Relaxed structures from a DFT study of Cl on Se's site at the I2 stacking fault on (0001) in CdSe (P63mc)

They can include metastable forms, forms that only their symmetry keeps from distorting, and reference structures, such as a clean host or a free molecule. Many lattices were held, and may come from another functional. Learned potentials proposed many of the starting structures, and made any amorphous part.

A periodic cell with the fault and a point defect at one site (96 Cd, 1 Cl and 95 Se atoms, charge +1), relaxed in r2SCAN:
192
Lattice="13.0401 -7.5287 0 0 15.0574 0 -2.1733 -1.2548 28.355" pbc="T T T"
Cd 10.864 -3.77 0.001
Cd 4.341 -0.001 0.011
Cd 2.171 3.757 0.011
Cd 6.516 3.76 0.002
Cd 2.169 11.291 0.001
Cd -0.001 15.055 0.012
Se 6.517 -3.768 2.659
Se 10.867 -3.769 2.667
Se 0.003 0 2.677
Se 4.34 0 2.676
Se 8.69 -0.002 2.66
Se 2.172 3.754 2.677
Se 6.516 3.76 2.668
Se 10.867 3.761 2.66
Se -0.002 7.524 2.66
Se 4.345 7.523 2.66
Se 8.693 7.527 2.66
Se 2.171 11.292 2.667
Cd 10.864 -6.279 3.537
Cd 4.347 -2.513 3.535
Cd 8.691 -2.512 3.524
Cd 6.519 1.25 3.536
Cd 10.865 1.251 3.527
Cd 0 5.017 3.535
Cd 4.344 5.017 3.537
Cd 8.693 5.016 3.525
Cd 2.172 8.779 3.525
Cd 6.517 8.78 3.527
Cd -0.004 12.545 3.538
Cd 2.171 1.251 3.567
Se 10.866 -6.277 6.21
Se 4.347 -2.509 6.208
Se 8.69 -2.51 6.196
Se 2.172 1.253 6.241
Se 6.52 1.251 6.209
Se 10.867 1.253 6.198
Se 0 5.017 6.208
Se 4.344 5.018 6.21
Se 8.694 5.018 6.196
Se 2.173 8.779 6.196
Se 6.52 8.783 6.198
Se -0.002 12.547 6.21
Cd 6.522 -3.767 7.068
Cd 10.861 -3.763 7.061
Cd -0.009 -0.007 7.084
Cd 4.355 -0.006 7.082
Cd 8.698 -0.003 7.068
Cd 2.172 3.773 7.083
Cd 6.523 3.765 7.062
Cd 10.862 3.76 7.067
Cd -0.001 7.53 7.067
Cd 4.347 7.532 7.068
Cd 8.688 7.525 7.067
Cd 2.173 11.286 7.061
Se 6.524 -3.763 9.741
Se 10.855 -3.755 9.737
Se 8.698 0.002 9.741
Se 6.535 3.773 9.738
Se 10.867 3.764 9.741
Se 0.003 7.532 9.741
Se 4.351 7.532 9.741
Se 8.693 7.529 9.741
Se 2.175 11.279 9.737
Se -0.017 -0.009 9.775
Se 4.365 -0.008 9.774
Se 2.175 3.786 9.775
Cd 2.173 1.256 10.433
Cd 10.844 -6.252 10.606
Cd 4.343 -2.537 10.605
Cd 8.684 -2.5 10.625
Cd 6.545 1.276 10.606
Cd 10.871 1.256 10.614
Cd -0.027 5.031 10.606
Cd 4.378 5.031 10.606
Cd 8.707 5.027 10.625
Cd 2.177 8.772 10.624
Cd 6.523 8.786 10.614
Cd 0.007 12.518 10.606
Se 10.878 -6.297 13.277
Se 4.366 -2.486 13.276
Se 8.711 -2.514 13.289
Se 6.514 1.233 13.277
Cl 2.174 1.26 13.295
Se 10.872 1.259 13.282
Se 0.029 5.028 13.277
Se 4.324 5.028 13.277
Se 8.682 5.014 13.289
Se 2.177 8.802 13.288
Se 6.523 8.788 13.282
Se -0.013 12.572 13.276
Cd 8.698 -5.024 14.175
Cd 2.177 -1.408 14.232
Cd 6.552 -1.269 14.206
Cd 10.878 -1.247 14.176
Cd 8.697 2.503 14.175
Cd -0.14 2.596 14.236
Cd 4.49 2.594 14.235
Cd 2.177 6.31 14.208
Cd 6.515 6.282 14.175
Cd 10.841 6.259 14.207
Cd -0.001 10.048 14.174
Cd 4.357 10.047 14.174
Se 8.707 -5.024 16.831
Se 10.881 -1.259 16.832
Se 2.176 -1.226 16.844
Se 0.026 2.498 16.847
Se 4.327 2.499 16.846
Se 8.685 2.502 16.831
Se 6.51 6.271 16.831
Se 0.001 10.054 16.83
Se 4.35 10.053 16.831
Se 6.537 -1.262 16.851
Se 2.175 6.294 16.852
Se 10.854 6.267 16.851
Cd 6.534 -3.777 17.737
Cd 10.872 -3.764 17.735
Cd -0.025 -0.015 17.749
Cd 4.376 -0.013 17.749
Cd 8.714 -0.002 17.739
Cd 6.522 3.766 17.734
Cd 10.857 3.751 17.738
Cd -0.006 7.55 17.737
Cd 4.356 7.548 17.739
Cd 8.677 7.529 17.736
Cd 2.176 11.298 17.733
Cd 2.177 3.798 17.751
Se 6.525 -3.766 20.39
Se 10.872 -3.765 20.386
Se 0.002 0.001 20.395
Se 4.349 0.001 20.396
Se 8.699 0 20.392
Se 2.176 3.765 20.397
Se 6.519 3.763 20.385
Se 10.866 3.762 20.39
Se 0.001 7.534 20.39
Se 4.349 7.533 20.391
Se 8.692 7.529 20.389
Se 2.175 11.298 20.385
Cd 8.698 -5.02 21.281
Cd 2.175 -1.256 21.285
Cd 6.526 -1.257 21.277
Cd 10.872 -1.255 21.281
Cd 0 2.512 21.286
Cd 4.351 2.512 21.287
Cd 8.693 2.509 21.281
Cd 2.174 6.28 21.277
Cd 6.52 6.274 21.28
Cd 10.864 6.272 21.276
Cd 0.002 10.042 21.281
Cd 4.349 10.043 21.28
Se 8.695 -5.022 23.937
Se 2.172 -1.255 23.939
Se 6.519 -1.257 23.934
Se 10.868 -1.26 23.936
Se 0 2.506 23.939
Se 4.346 2.508 23.94
Se 8.692 2.509 23.937
Se 2.172 6.272 23.934
Se 6.52 6.271 23.936
Se 10.867 6.273 23.933
Se 0 10.039 23.937
Se 4.344 10.04 23.936
Cd 6.521 -3.767 24.817
Cd 10.867 -3.768 24.823
Cd -0.002 -0.003 24.823
Cd 4.346 -0.003 24.82
Cd 8.693 -0.003 24.812
Cd 2.171 3.763 24.821
Cd 6.519 3.762 24.822
Cd 10.866 3.765 24.818
Cd 0 7.528 24.817
Cd 4.346 7.528 24.811
Cd 8.695 7.525 24.818
Cd 2.171 11.293 24.823
Se 6.519 -3.769 27.478
Se 10.867 -3.772 27.483
Se -0.003 -0.004 27.484
Se 4.341 -0.004 27.481
Se 8.691 -0.004 27.474
Se 2.168 3.758 27.481
Se 6.516 3.76 27.481
Se 10.865 3.765 27.479
Se -0.003 7.527 27.478
Se 4.344 7.525 27.473
Se 8.695 7.524 27.479
Se 2.169 11.294 27.483
Cd 6.517 -1.257 28.348
Cd 10.863 -1.26 28.348
Cd 8.693 2.506 28.349
Cd 2.171 6.27 28.348
Cd 6.518 6.272 28.349
Cd 4.343 10.035 28.347

A periodic cell with the fault and a point defect at one site (96 Cd, 1 Cl and 95 Se atoms, charge +1), relaxed in r2SCAN:
192
Lattice="13.0401 -7.5287 0 0 15.0574 0 -2.1733 -1.2548 28.355" pbc="T T T"
Cd 6.526 -3.762 0.005
Cd 10.874 -3.762 0.009
Cd 0.007 0.002 0.005
Cd 4.349 0.001 0.012
Cd 8.701 0 0.008
Cd 2.177 3.763 0.011
Cd 6.525 3.765 0.02
Cd 10.875 3.764 0.01
Cd 0.007 7.529 0.006
Cd 4.353 7.532 0.008
Cd 8.7 7.532 0.011
Cd 2.18 11.295 0.009
Se 6.521 -3.768 2.667
Se 10.87 -3.768 2.669
Se 0.006 -0.002 2.667
Se 4.348 -0.003 2.672
Se 8.693 -0.003 2.668
Se 2.177 3.759 2.672
Se 6.521 3.759 2.678
Se 10.869 3.76 2.67
Se 0.002 7.523 2.667
Se 4.349 7.521 2.668
Se 8.696 7.524 2.671
Se 2.177 11.289 2.669
Cd 10.871 -6.279 3.54
Cd 4.349 -2.512 3.545
Cd 8.695 -2.514 3.539
Cd 10.868 1.249 3.54
Cd 0.004 5.014 3.545
Cd 8.696 5.014 3.548
Cd 2.176 8.778 3.54
Cd 6.521 8.78 3.54
Cd 0.003 12.546 3.54
Cd 6.521 1.249 3.552
Cd 2.176 1.251 3.552
Cd 4.348 5.014 3.552
Se 10.867 -6.282 6.206
Se 4.343 -2.512 6.211
Se 8.69 -2.514 6.205
Se 2.173 1.249 6.218
Se 6.515 1.249 6.218
Se 10.862 1.246 6.206
Se 0.001 5.01 6.211
Se 4.344 5.01 6.218
Se 8.686 5.01 6.214
Se 2.173 8.775 6.206
Se 6.515 8.776 6.206
Se -0.003 12.544 6.206
Cd 6.517 -3.772 7.071
Cd 10.862 -3.772 7.07
Cd -0.001 -0.006 7.083
Cd 4.344 -0.006 7.092
Cd 8.689 -0.007 7.081
Cd 2.171 3.757 7.092
Cd 6.515 3.756 7.093
Cd 10.865 3.757 7.071
Cd -0.004 7.522 7.071
Cd 4.344 7.52 7.081
Cd 8.691 7.523 7.071
Cd 2.169 11.285 7.071
Se 6.516 -3.77 9.741
Se 10.86 -3.769 9.741
Se 10.864 3.759 9.742
Se -0.005 7.525 9.742
Se 8.689 7.526 9.741
Se 2.167 11.287 9.742
Se -0.002 -0.003 9.755
Se 4.341 -0.003 9.766
Se 8.685 -0.003 9.754
Se 2.17 3.758 9.766
Se 6.513 3.758 9.766
Se 4.342 7.52 9.754
Cd 10.859 -6.277 10.608
Cd 4.342 -2.523 10.604
Cd 8.688 -2.517 10.607
Cd 2.166 1.248 10.625
Cd 6.517 1.248 10.625
Cd 10.864 1.251 10.607
Cd -0.012 5.018 10.603
Cd 4.341 5.017 10.625
Cd 8.695 5.018 10.602
Cd 2.166 8.779 10.607
Cd 6.517 8.779 10.607
Cd -0.005 12.54 10.608
Se 10.86 -6.272 13.28
Se 4.342 -2.528 13.278
Se 8.688 -2.512 13.279
Se 2.156 1.247 13.316
Se 6.528 1.247 13.316
Se 10.863 1.256 13.28
Se -0.02 5.027 13.278
Se 4.342 5.031 13.316
Se 8.703 5.027 13.277
Se 2.166 8.782 13.28
Se 6.517 8.783 13.28
Se -0.005 12.545 13.28
Cd 4.342 2.508 14.007
Cd 2.175 -1.284 14.147
Cd 6.509 -1.284 14.146
Cd -0.026 2.529 14.147
Cd 8.71 2.53 14.146
Cd 2.141 6.281 14.146
Cd 6.543 6.282 14.146
Cd 8.688 -5.019 14.158
Cd 10.847 -1.247 14.163
Cd 10.876 6.282 14.163
Cd -0.005 10.037 14.158
Cd 4.341 10.02 14.163
Se 8.691 -5.015 16.825
Se 10.877 -1.257 16.828
Se 2.154 -1.231 16.818
Se 6.537 -1.231 16.818
Se 0.006 2.488 16.818
Cl 4.345 2.51 16.847
Se 8.684 2.488 16.817
Se 2.198 6.283 16.818
Se 6.492 6.283 16.818
Se 10.853 6.272 16.828
Se -0.002 10.043 16.825
Se 4.345 10.055 16.829
Cd 6.523 -3.755 17.718
Cd 10.866 -3.767 17.717
Cd 10.863 3.762 17.717
Cd 0.006 7.536 17.717
Cd 8.684 7.535 17.717
Cd 2.166 11.303 17.717
Cd 4.345 -0.163 17.781
Cd -0.03 -0.013 17.755
Cd 8.72 -0.012 17.755
Cd 2.023 3.854 17.784
Cd 6.666 3.853 17.783
Cd 4.345 7.565 17.755
Se 6.521 -3.754 20.376
Se 10.872 -3.759 20.375
Se -0.001 0.005 20.401
Se 4.349 0.018 20.395
Se 8.698 0.006 20.4
Se 2.186 3.765 20.396
Se 6.512 3.765 20.397
Se 10.865 3.77 20.376
Se 0.006 7.533 20.375
Se 4.349 7.538 20.4
Se 8.692 7.533 20.375
Se 2.175 11.303 20.375
Cd 8.695 -5.012 21.268
Cd 2.167 -1.257 21.289
Cd 6.531 -1.257 21.29
Cd 10.878 -1.253 21.279
Cd -0.011 2.514 21.289
Cd 4.349 2.515 21.311
Cd 8.708 2.514 21.29
Cd 2.172 6.293 21.29
Cd 6.526 6.293 21.291
Cd 10.859 6.276 21.28
Cd 0.002 10.045 21.268
Cd 4.349 10.056 21.28
Se 8.699 -5.014 23.925
Se 10.874 -1.251 23.933
Se 2.181 -1.249 23.938
Se 6.523 -1.249 23.939
Se 0.007 2.517 23.938
Se 8.697 2.517 23.94
Se 2.178 6.278 23.94
Se 6.526 6.277 23.94
Se 10.87 6.278 23.933
Se 0.005 10.044 23.924
Se 4.351 10.046 23.933
Se 4.352 2.515 23.951
Cd 6.528 -3.763 24.823
Cd 10.868 -3.759 24.823
Cd 0.003 0.004 24.82
Cd 4.352 0.001 24.837
Cd 8.702 0.004 24.822
Cd 2.175 3.772 24.837
Cd 6.53 3.772 24.839
Cd 10.876 3.77 24.825
Cd 0.003 7.539 24.823
Cd 4.352 7.537 24.823
Cd 8.701 7.538 24.825
Cd 2.176 11.296 24.823
Se 6.527 -3.763 27.479
Se 10.873 -3.764 27.479
Se 0.006 0.002 27.478
Se 4.351 0.002 27.489
Se 8.7 0.001 27.479
Se 2.179 3.765 27.489
Se 6.525 3.765 27.491
Se 10.873 3.766 27.481
Se 0.006 7.531 27.48
Se 4.353 7.53 27.479
Se 8.699 7.531 27.481
Se 2.178 11.296 27.479

A periodic cell with the fault and a point defect at one site (96 Cd, 1 Cl and 95 Se atoms, charge +1), relaxed in r2SCAN:
192
Lattice="13.0401 -7.5287 0 0 15.0574 0 -2.1733 -1.2548 28.355" pbc="T T T"
Cd 13.035 7.528 0.023
Se 6.521 -3.769 2.65
Se 10.864 -3.771 2.667
Se -0.004 -0.003 2.701
Se 4.339 0 2.666
Se 8.69 -0.003 2.651
Se 2.17 3.757 2.667
Se 6.513 3.759 2.65
Se 10.867 3.763 2.667
Se -0.003 7.53 2.65
Se 4.344 7.526 2.651
Se 8.694 7.528 2.667
Se 2.167 11.293 2.668
Cd 10.856 -6.273 3.549
Cd 4.35 -2.516 3.514
Cd 8.688 -2.51 3.52
Cd 10.862 1.249 3.521
Cd 2.176 1.256 3.55
Cd 6.519 1.252 3.52
Cd -0.003 5.024 3.514
Cd 4.345 5.019 3.52
Cd 8.683 5.012 3.514
Cd 2.172 8.778 3.52
Cd 6.513 8.781 3.521
Cd -0.003 12.537 3.549
Se 10.849 -6.265 6.242
Se 4.362 -2.52 6.189
Se 8.691 -2.51 6.194
Se 10.866 1.249 6.195
Se 2.191 1.262 6.243
Se 6.523 1.253 6.194
Se 0.001 5.033 6.189
Se 4.35 5.019 6.194
Se 8.679 5.008 6.189
Se 2.174 8.778 6.194
Se 6.517 8.782 6.195
Se 0.001 12.525 6.242
Cd -0.001 -0.002 6.907
Cd 6.53 -3.773 7.082
Cd 10.871 -3.731 7.064
Cd 4.375 -0.023 7.063
Cd 8.694 -0.002 7.071
Cd 10.836 3.749 7.063
Cd 2.17 3.796 7.063
Cd 6.51 3.756 7.081
Cd 0 7.538 7.081
Cd 4.347 7.526 7.072
Cd 8.666 7.505 7.063
Cd 2.206 11.277 7.064
Se 6.542 -3.775 9.749
Se 10.903 -3.757 9.736
Se 4.342 -0.032 9.735
Se 8.698 -0.001 9.74
Se 2.146 3.773 9.736
Se 6.505 3.753 9.748
Se 10.847 3.787 9.736
Se 0.004 7.549 9.748
Se 4.351 7.528 9.74
Se 8.707 7.496 9.736
Se 2.2 11.316 9.737
Cl 0.004 -0.001 9.756
Cd 8.709 -2.507 10.63
Cd 6.522 1.242 10.63
Cd 10.862 1.263 10.629
Cd 4.339 5.023 10.631
Cd 2.186 8.791 10.631
Cd 6.527 8.771 10.63
Cd 10.733 -6.195 10.682
Cd 4.385 -2.53 10.67
Cd 2.32 1.337 10.684
Cd 8.662 4.998 10.669
Cd 0.004 5.059 10.67
Cd 0.004 12.386 10.683
Se 10.897 -6.287 13.295
Se 4.37 -2.518 13.313
Se 8.712 -2.513 13.288
Se 2.153 1.242 13.296
Se 6.514 1.246 13.287
Se 10.869 1.27 13.287
Se 0.005 5.041 13.314
Se 4.338 5.015 13.288
Se 8.68 5.01 13.312
Se 2.181 8.798 13.288
Se 6.536 8.775 13.287
Se 0.005 12.578 13.295
Cd 8.704 -5.021 14.18
Cd 2.206 -1.269 14.201
Cd 6.546 -1.257 14.196
Cd 10.864 -1.234 14.194
Cd 0.005 2.543 14.201
Cd 4.347 2.508 14.182
Cd 8.685 2.493 14.194
Cd 2.187 6.295 14.196
Cd 6.504 6.272 14.194
Cd 10.844 6.259 14.199
Cd 0.005 10.045 14.181
Cd 4.365 10.023 14.193
Se 8.704 -5.021 16.832
Se 2.178 -1.253 16.846
Se 6.529 -1.254 16.848
Se 10.869 -1.247 16.845
Se 0.004 2.513 16.846
Se 4.344 2.508 16.833
Se 8.693 2.508 16.845
Se 2.178 6.282 16.847
Se 6.518 6.275 16.845
Se 10.87 6.276 16.844
Se 0.004 10.049 16.833
Se 4.355 10.037 16.845
Cd 6.531 -3.767 17.73
Cd 10.869 -3.756 17.734
Cd 0.004 0.002 17.733
Cd 4.356 0.001 17.735
Cd 8.698 0.003 17.747
Cd 2.179 3.772 17.735
Cd 6.518 3.763 17.729
Cd 10.866 3.764 17.733
Cd 0.003 7.54 17.729
Cd 4.351 7.532 17.747
Cd 8.692 7.529 17.733
Cd 2.181 11.291 17.734
Se 6.524 -3.764 20.387
Se 10.867 -3.762 20.39
Se -0.001 0.002 20.389
Se 4.346 0.002 20.391
Se 8.694 0.004 20.401
Se 2.174 3.766 20.391
Se 6.519 3.766 20.387
Se 10.867 3.767 20.389
Se 0 7.535 20.387
Se 4.348 7.531 20.4
Se 8.694 7.531 20.389
Se 2.173 11.295 20.39
Cd 8.695 -5.018 21.276
Cd 2.172 -1.253 21.273
Cd 6.519 -1.255 21.271
Cd 10.87 -1.252 21.274
Cd -0.001 2.511 21.272
Cd 4.348 2.513 21.275
Cd 8.692 2.517 21.276
Cd 2.17 6.277 21.271
Cd 6.523 6.274 21.275
Cd 10.866 6.276 21.273
Cd -0.001 10.043 21.276
Cd 4.349 10.044 21.274
Se 8.692 -5.022 23.936
Se 2.165 -1.253 23.934
Se 6.516 -1.255 23.932
Se 10.864 -1.256 23.935
Se -0.005 2.507 23.933
Se 4.345 2.511 23.935
Se 8.691 2.515 23.937
Se 2.168 6.275 23.932
Se 6.521 6.274 23.936
Se 10.863 6.275 23.934
Se -0.006 10.043 23.936
Se 4.342 10.041 23.934
Cd 6.519 -3.765 24.807
Cd 10.864 -3.765 24.811
Cd -0.007 -0.001 24.818
Cd 4.341 -0.001 24.804
Cd 8.69 0.003 24.802
Cd 2.167 3.764 24.804
Cd 6.517 3.766 24.815
Cd 10.863 3.769 24.819
Cd -0.004 7.532 24.807
Cd 4.344 7.529 24.801
Cd 8.693 7.527 24.819
Cd 2.168 11.295 24.811
Se 6.519 -3.767 27.473
Se 10.862 -3.768 27.478
Se -0.011 -0.005 27.485
Se 4.339 -0.003 27.47
Se 8.688 0.003 27.469
Se 2.165 3.762 27.47
Se 6.517 3.764 27.481
Se 10.862 3.77 27.486
Se -0.004 7.532 27.473
Se 4.345 7.525 27.469
Se 8.695 7.524 27.486
Se 2.167 11.294 27.478
Cd 8.689 -5.023 28.349
Cd 2.167 -1.254 28.348
Cd 6.516 -1.255 28.335
Cd 10.861 -1.254 28.334
Cd -0.004 2.506 28.348
Cd 4.34 2.507 28.335
Cd 8.691 2.508 28.349
Cd 2.169 6.273 28.335
Cd 6.516 6.275 28.349
Cd -0.007 10.038 28.35
Cd 4.343 10.036 28.334

A periodic cell with the fault and a point defect at one site (96 Cd, 1 Cl and 95 Se atoms, charge +1), relaxed in r2SCAN:
192
Lattice="13.0401 -7.5287 0 0 15.0574 0 -2.1733 -1.2548 28.355" pbc="T T T"
Se 10.896 -3.761 2.646
Se 4.336 -0.035 2.645
Se 2.14 3.768 2.645
Se 10.842 3.783 2.646
Se 8.7 7.492 2.646
Se 2.194 11.312 2.646
Se 6.534 -3.778 2.657
Cl -0.004 -0.004 2.672
Se 8.691 -0.004 2.652
Se 6.502 3.751 2.656
Se -0.002 7.542 2.657
Se 4.345 7.524 2.652
Cd 8.703 -2.512 3.542
Cd 6.515 1.24 3.542
Cd 10.858 1.258 3.541
Cd 4.334 5.017 3.541
Cd 2.178 8.787 3.542
Cd 6.522 8.769 3.541
Cd 10.722 -6.197 3.597
Cd 4.378 -2.533 3.584
Cd 2.314 1.333 3.598
Cd 8.657 4.994 3.584
Cd -0.002 5.053 3.585
Cd -0.003 12.379 3.598
Se 10.881 -6.28 6.213
Se 4.354 -2.512 6.228
Se 8.7 -2.512 6.2
Se 2.165 1.249 6.214
Se 6.519 1.254 6.2
Se 10.87 1.259 6.2
Se 0.003 5.024 6.229
Se 4.346 5.017 6.199
Se 8.692 5.017 6.228
Se 2.175 8.788 6.2
Se 6.526 8.782 6.199
Se 0.002 12.56 6.213
Cd 6.534 -3.77 7.106
Cd 10.866 -3.755 7.111
Cd 0.003 0 7.133
Cd 4.36 -0.001 7.112
Cd 8.696 0 7.093
Cd 2.18 3.775 7.112
Cd 6.512 3.759 7.106
Cd 10.863 3.756 7.112
Cd 0.002 7.542 7.107
Cd 4.35 7.529 7.092
Cd 8.686 7.528 7.111
Cd 2.183 11.285 7.111
Se 8.7 0.005 9.75
Se 4.352 7.535 9.749
Se 6.527 -3.76 9.759
Se 10.872 -3.763 9.761
Se 0.007 0.006 9.774
Se 4.351 0.009 9.762
Se 2.181 3.768 9.762
Se 6.524 3.769 9.759
Se 10.876 3.77 9.762
Se 0.005 7.536 9.76
Se 8.702 7.537 9.761
Se 2.176 11.3 9.761
Cd 4.354 -2.503 10.64
Cd 8.699 -2.501 10.644
Cd 6.531 1.26 10.644
Cd 10.87 1.258 10.646
Cd 0.006 5.026 10.641
Cd 4.355 5.03 10.644
Cd 8.699 5.025 10.641
Cd 2.181 8.787 10.644
Cd 6.523 8.788 10.644
Cd 10.869 -6.266 10.659
Cd 2.184 1.264 10.66
Cd 0.006 12.55 10.659
Se 10.873 -6.267 13.311
Se 4.351 -2.5 13.297
Se 8.699 -2.503 13.299
Se 2.179 1.263 13.311
Se 6.528 1.264 13.299
Se 10.871 1.262 13.301
Se 0.006 5.025 13.298
Se 4.354 5.029 13.299
Se 8.7 5.028 13.298
Se 2.178 8.792 13.299
Se 6.525 8.791 13.3
Se 0.005 12.557 13.31
Cd 8.696 -5.011 14.183
Cd 2.181 -1.248 14.19
Cd 6.526 -1.247 14.177
Cd 10.873 -1.248 14.18
Cd 0.006 2.52 14.19
Cd 4.357 2.52 14.181
Cd 8.701 2.52 14.184
Cd 2.179 6.282 14.177
Cd 6.528 6.283 14.183
Cd 10.869 6.28 14.191
Cd 0.005 10.044 14.183
Cd 4.352 10.048 14.179
Se 8.696 -5.017 16.843
Se 10.868 -1.251 16.84
Se 2.172 -1.249 16.848
Se 6.521 -1.249 16.837
Se 0 2.512 16.849
Se 4.351 2.517 16.841
Se 8.697 2.518 16.843
Se 2.175 6.279 16.837
Se 6.526 6.28 16.843
Se 10.868 6.279 16.849
Se -0.001 10.046 16.843
Se 4.347 10.045 16.839
Cd 6.523 -3.759 17.714
Cd 10.866 -3.759 17.723
Cd -0.001 0.004 17.731
Cd 4.348 0.006 17.716
Cd 8.694 0.007 17.713
Cd 2.175 3.769 17.716
Cd 6.523 3.771 17.722
Cd 10.869 3.771 17.731
Cd 0.002 7.535 17.714
Cd 4.349 7.533 17.713
Cd 8.696 7.533 17.731
Cd 2.174 11.297 17.722
Se 6.521 -3.764 20.38
Se 10.864 -3.765 20.389
Se -0.008 -0.002 20.398
Se 4.342 0 20.382
Se 8.69 0.004 20.38
Se 2.168 3.764 20.382
Se 6.52 3.768 20.389
Se 10.864 3.772 20.398
Se -0.002 7.533 20.38
Se 4.346 7.528 20.38
Se 8.696 7.527 20.398
Se 2.169 11.295 20.389
Cd 6.517 -1.254 21.246
Cd 10.864 -1.251 21.245
Cd 4.344 2.511 21.245
Cd 2.17 6.275 21.246
Cd 4.346 10.039 21.245
Cd 8.69 -5.019 21.26
Cd 2.17 -1.252 21.26
Cd -0.002 2.509 21.26
Cd 8.692 2.51 21.259
Cd 6.518 6.278 21.26
Cd 10.864 6.275 21.288
Cd -0.004 10.039 21.26
Se 8.686 -5.026 23.933
Se 2.163 -1.256 23.933
Se 6.514 -1.258 23.917
Se 10.861 -1.254 23.916
Se -0.006 2.501 23.933
Se 4.337 2.505 23.916
Se 8.69 2.507 23.932
Se 2.167 6.27 23.917
Se 6.516 6.273 23.933
Se -0.01 10.036 23.933
Se 4.344 10.033 23.916
Se 10.86 6.27 23.965
Cd 6.511 -3.765 24.787
Cd 10.86 -3.761 24.78
Cd -0.001 -0.001 24.815
Cd 4.343 -0.003 24.786
Cd 8.686 -0.008 24.787
Cd 2.168 3.763 24.786
Cd 6.508 3.757 24.78
Cd 10.86 3.752 24.813
Cd -0.005 7.521 24.787
Cd 4.336 7.526 24.787
Cd 8.68 7.528 24.813
Cd 2.173 11.286 24.78
Se 6.511 -3.767 27.46
Se 10.861 -3.754 27.454
Se 0.01 0.003 27.508
Se 4.344 -0.005 27.46
Se 8.686 -0.009 27.461
Se 10.861 3.739 27.506
Se 2.17 3.761 27.46
Se 6.501 3.75 27.454
Se -0.005 7.519 27.46
Se 4.337 7.524 27.46
Se 8.67 7.533 27.506
Se 2.181 11.279 27.455
Cd 10.859 6.267 28.176
Cd 8.691 -4.99 28.328
Cd 2.194 -1.281 28.328
Cd 6.513 -1.261 28.339
Cd 10.86 -1.25 28.345
Cd -0.011 2.537 28.328
Cd 4.331 2.498 28.344
Cd 8.657 2.49 28.329
Cd 6.487 6.248 28.328
Cd 2.167 6.267 28.339
Cd 0.026 10.018 28.329
Cd 4.35 10.026 28.346
